hafnium silicon selenide (space group #129), +1% biaxial strain parallel to (001)
functional: DFT (r2SCAN)
mean biaxial stress (tension positive): 2.076 GPa

ordered YTa₀.₅Nb₀.₅O₄ (space group #5), +2.25% biaxial strain parallel to (010)
functional: DFT-PBE
mean biaxial stress (tension positive): 6.614 GPa